Simulation summary

## O-covered Mo(110) (0.50 ML, threefold sites, 2×1), surface Mo atom (bonded to O and 10 Mo, and to S of the adsorbate; 1.1 Å below the adsorbate-free surface's top heavy atom) beside reacted HexSH (split into C6H13S (on Mo) and H (on Mo)), adsorbed at an areal density of 0.89/nm²
RPBE ΔSCF on r2SCAN+rVV10 geometries results
remark: its lab check passed, but had no case like this; other products may be lower
EB(Mo 3d5/2) (EF = 0, calibrated to one experimental line): 228.07 eV
Mo 3d5/2 CLS relative to the substrate component: 0.17 eV